DFT results

Ta4Os2Ge3 (Amm2) by r²SCAN -> average volume per atom 15.9 Å3/atom
TlAlS2 (C2/c) by PBE -> volumetric mass density 4.28 g/cm³, energy above the convex hull of competing phases 14 meV/atom, E_coh 3.78 eV/atom
RbLiSb2O6 (P-31m) by HSE06 -> magnetic moment 0.00 μB/atom
TiNi4As2 (P42/mnm) by r²SCAN -> volumetric mass density 8.12 g/cm³, energy above the convex hull of competing phases 42 meV/atom, E_coh 4.58 eV/atom, N(EF) 0.70 per eV per atom
RbNiSnO4 (P21/m) by r²SCAN -> volumetric mass density 5.09 g/cm³, energy above the convex hull of competing phases 38 meV/atom, E_coh 4.41 eV/atom
Ta10W6PdSe2 (I4/mmm) by r²SCAN -> formation energy from the elements -0.23 eV/atom
Ca2CrO4Cl (Pbcm) by r2SCAN+U -> volumetric mass density 3.17 g/cm³, energy above the convex hull of competing phases -23 meV/atom
Na5Co7F24 (P-1) by r2SCAN+U -> magnetic moment 0.56 μB/atom